Calculated properties

When ordered In2Sn0.5Si0.5O5 in Amm2 is calculated with GGA-PBEsol, the formation enthalpy is -1.8 eV per atom. In experiments on YAl2 (Fd-3m), the formation enthalpy is -151 kJ/mol, or -0.523 eV/atom (298 K). When yttrium dialuminide (YAl2) in Fd-3m is calculated with DFT-LDA (remark: doubtful: it includes the strain energy of another functional's geometry), the formation enthalpy is -0.6 eV per atom. We ran PET-OMat-S (machine-learned potential) on In8 Ir1 La2 in P4/mmm and found that its formation enthalpy is -0.5 eV per atom. When Se4 Ta1 W1 in Cmmm is calculated with GGA-PBE (remark: doubtful: it includes the strain energy of another functional's geometry), the formation enthalpy is -0.3 eV per atom. When Hf4Si3Ge in Cmmm is calculated with DFT-LDA, the formation enthalpy is -0.5 eV per atom. We ran DFT-LDA on Au1 In1 O6 P2 in C2 (remark: doubtful: it includes the strain energy of another functional's geometry) and found that its formation enthalpy is -1.6 eV per atom. We ran PBE+D3(BJ) on W2S3Se in Pmc21 and found that its formation enthalpy is -0.9 eV per atom. When Cu1 I6 K2 Y1 in Fm-3m is calculated with GGA-PBE, the formation enthalpy is -1.2 eV per atom. When Ge6 Si5 Sn1 in P3m1 is calculated with PET-MAD-S 1.6 (machine-learned potential), the formation enthalpy is 0.1 eV per atom. We ran GGA-PBE on ordered NbS0.75Se1.25 in P3m1 (remark: doubtful: it includes the strain energy of another functional's geometry) and found that its formation enthalpy is -0.9 eV per atom. We ran r2SCAN+SOC on Cd5 Th3 in Cmcm (remark: doubtful: it includes the strain energy of another functional's geometry) and found that its formation enthalpy is -0.1 eV per atom. We ran DFT-LDA on Ag6SiSb in Pmm2 (remark: doubtful: it includes the strain energy of another functional's geometry) and found that its formation enthalpy is 0.1 eV per atom. We ran DFT-LDA on WMo2CrN4 in P-3m1 (remark: doubtful: it includes the strain energy of another functional's geometry) and found that its formation enthalpy is -0.8 eV per atom. When In3GaSb4 in P-43m is calculated with SevenNet-0 (machine-learned potential), the formation enthalpy is -0.1 eV per atom. When Ca2 O6 Sb1 Ta1 in I4/m is calculated with GGA-PBE, the formation enthalpy is -2.5 eV per atom. When scandium tantalate (ScTaO4) in P-4m2 is calculated with AM05 (remark: doubtful: it includes the strain energy of another functional's geometry), the formation enthalpy is -3.1 eV per atom. We ran PBE+U on NaLiNi2F7 in C2/m and found that its formation enthalpy is -2.4 eV per atom. When NbSiC2 in P3m1 is calculated with SevenNet-0 (machine-learned potential), the formation enthalpy is -0.1 eV per atom. We ran MACE-MPA-0 (machine-learned potential) on Ba1 Ca2 Pb1 Se1 in P4/mmm and found that its formation enthalpy is -0.9 eV per atom. When ordered AuMnAs0.5Sb0.5 in P4mm is calculated with GGA-PBE (remark: doubtful: it includes the strain energy of another functional's geometry), the formation enthalpy is 0.1 eV per atom. When ordered GaP0.125As0.875 in Pm is calculated with PET-OMAD-S (machine-learned potential), the formation enthalpy is -0.3 eV per atom. We ran PW91 on C4 Ni1 Ta3 in Immm (remark: doubtful: it includes the strain energy of another functional's geometry) and found that its formation enthalpy is -0.2 eV per atom. When Bi1 Ni2 Tb5 in I4/mcm is calculated with GGA-PBE, the formation enthalpy is -0.5 eV per atom. When Co2 Cu4 Pt1 in R3m is calculated with GGA-PBEsol, the formation enthalpy is 0.1 eV per atom. When C3 Si1 in P-4m2 is calculated with r²SCAN, the formation enthalpy is 0.4 eV per atom. When InBiO4 in Cmcm is calculated with rSCAN (remark: doubtful: it includes the strain energy of another functional's geometry), the formation enthalpy is -1.1 eV per atom. When zirconium germanate (ZrGeO4) in P-4m2 is calculated with GGA-PBE, the formation enthalpy is -2.2 eV per atom. When Hf1 O6 Pb1 Sr2 in P4/mmm is calculated with revPBE (remark: doubtful: it includes the strain energy of another functional's geometry), the formation enthalpy is -2.3 eV per atom. When Cu1 P4 Sn2 Tl1 in I-4 is calculated with PET-MAD-S 1.6 (machine-learned potential), the formation enthalpy is -0.1 eV per atom. We ran GGA-PBEsol on Ca3 Cd1 O4 in P4/mmm and found that its formation enthalpy is -2.6 eV per atom. When Fe2 O1 Ti4 in C2/m is calculated with GGA-PBE (remark: doubtful), the formation enthalpy is -0.7 eV per atom. We ran GGA-PBE on ordered K0.5Na0.5GaO2 in P1 (remark: doubtful: it includes the strain energy of another functional's geometry) and found that its formation enthalpy is -1.7 eV per atom.